formula & system & theory & remark & q(E$_{F}$ = E$_{VBM}$), Si [e] & thermodynamically stable charge state for E$_{F}$ at the Si CBM [e] \\
\hline
interstitial H near the SiO$_{2}$/Si(111) interface & 2.5 Å on the Si side of interface 2, coordinated by 2 Si at charge +1 and by 1 Si at charge -1 & TASK & one site in one model; shallow levels aren't counted & 1 & -1 \\